Calculated properties

The reaction [C4H9S]* + Ru(dmpd)2 → dmpd* + [C4H9S]Ru(dmpd) (Ru(dmpd)2 = bis(2,4-dimethylpentadienyl)ruthenium) at a full inhibitor layer of butanethiol (bound by BuSH → C4H9S* + ½ H2; 6.1 per nm²) on pristine Cu(111) (1.48 nm² cell, gas at 10 Pa) was studied in transition-state theory on optB88-vdW//r2SCAN+rVV10 (remark: not checked against measurements; a surface atom is drawn up, over an unknown barrier; an inhibitor lifts off the surface, over an unknown barrier; from a constrained structure, not a true saddle; includes a rearrangement of the surface; with estimated vibrations), where its Arrhenius activation energy for reaction from the adsorbed state (250 °C) equals 3.00 eV, its log10 of the surface reaction rate constant relative to the adsorbed state, k in s⁻¹, T = 250 °C equals -14.5 and its log10 of the reactive sticking probability at 250 °C equals -28.7.

Within transition-state theory on r2SCAN+rVV10, the reaction N-H* + HfCp(NMe2)3 → N-Hf(C5H5)(NMe2)2* + HNMe2 (HfCp(NMe2)3 = (cyclopentadienyl)tris(dimethylamido)hafnium) on alpha-cristobalite SiO2(101) with 4.9 surface NH2 sites/nm² (1.63 nm² cell, gas at 10 Pa) (remark: this method missed its lab check on sticking probabilities; the slab has a lower form; the surface is metastable, as it has a lower form) is found to have an Arrhenius activation energy for reaction from the adsorbed state (250 °C) of 0.44 eV, a log10 of the prefactor of the reaction from the adsorbed state in s⁻¹ at 250 °C of 10.8, a log10 of the surface reaction rate constant relative to the adsorbed state, k in s⁻¹, T = 250 °C of 6.5, a log10(k_−1/s⁻¹) for the reverse step at 250 °C of 9.6 and a log10 of the reactive sticking probability at 250 °C of -4.7.

Within transition-state theory on optB88-vdW//r2SCAN+rVV10, the reaction CoCp(CO)2 → Co(C5H5)(CO)* + CO (CoCp(CO)2 = dicarbonyl(cyclopentadienyl)cobalt) on amorphous HfO2 with 6.7 OH per nm² (1.19 nm² cell, gas at 10 Pa) (remark: r2SCAN+rVV10 missed its lab check on sticking probabilities; a higher saddle may lie on the way; one patch of a glass that a learned potential made; other bonds change too; the saddle may be that of another motion) is found to have an Arrhenius activation energy for reaction from the adsorbed state (250 °C) of 1.56 eV, a log10 of the surface reaction rate constant relative to the adsorbed state, k in s⁻¹, T = 250 °C of -1.9, a log10(k_−1/s⁻¹) for the reverse step at 250 °C of 7.9 and a log10 of the reactive sticking probability at 250 °C of -10.9.

Within transition-state theory on r2SCAN+rVV10, the reaction [C3H5O]* + Ru(EtCp)2 → EtCp* + [C3H5O]Ru(EtCp)* (Ru(EtCp)2 = bis(ethylcyclopentadienyl)ruthenium) at a full inhibitor layer of acetone (bound by acetone → C3H5O* + ½ H2; 3.4 per nm²) on bare TiN(100) slab (1.78 nm² cell, gas at 10 Pa) (remark: not checked against measurements; from a constrained structure, not a true saddle; with estimated vibrations) is found to have an Arrhenius activation energy for reaction from the adsorbed state (250 °C) of 4.87 eV, a log10 of the prefactor of the reaction from the adsorbed state in s⁻¹ at 250 °C of 13.5, a log10 of the surface reaction rate constant relative to the adsorbed state, k in s⁻¹, T = 250 °C of -33.4 and a log10 of the reactive sticking probability at 250 °C of -45.9.

The reaction Hf(NMe2)4 → C8H23HfN4* + H* (by C-H scission; Hf(NMe2)4 = tetrakis(dimethylamido)hafnium) at a full inhibitor layer of 1-hexene (bound by BuCHCH2 → C6H11* + ½ H2; 4.4 per nm²), less one molecule per cell, on pristine Ru(0001) (1.57 nm² cell, gas at 10 Pa) was studied in transition-state theory on optB88-vdW//r2SCAN+rVV10 (remark: not checked against measurements; with estimated vibrations), where its Arrhenius activation energy for reaction from the adsorbed state (250 °C) equals 1.25 eV, its log10 of the surface reaction rate constant relative to the adsorbed state, k in s⁻¹, T = 250 °C equals -3.4, its log10(k_−1/s⁻¹) for the reverse step at 250 °C equals 7.3 and its log10 of the reactive sticking probability at 250 °C equals -10.5.

The reaction C5H7N2* + H2 → IMe + H* at a full inhibitor layer of 1,3-dimethylimidazol-2-ylidene (bound by IMe → C5H7N2* + ½ H2; 3.4 per nm²) on pristine W(110) (1.48 nm² cell, gas at 10 Pa) was studied in transition-state theory on rev-vdW-DF2//r2SCAN+rVV10 (remark: r2SCAN+rVV10 missed its lab check on layers' densities and losses; the saddle may be that of another motion), where its Arrhenius activation energy for reaction from the adsorbed state (250 °C) equals 0.40 eV, its log10 of the surface reaction rate constant relative to the adsorbed state, k in s⁻¹, T = 250 °C equals 6.3, its log10(k_−1/s⁻¹) for the reverse step at 250 °C equals 8.1 and its log10 of the reactive sticking probability at 250 °C equals -11.5.